Computed values

| crystal | space group | case | theory | energy barrier ΔE_mig for H interstitial migration (ML force field, uncharged cell, easiest route) [eV] |
|---|---|---|---|---|
| KV3Te3 | P-1 | ion: H, by: interstitial, charge: 0, directions: 1 | a learned potential (on structures that it relaxed and DFT didn't) | 0.76 |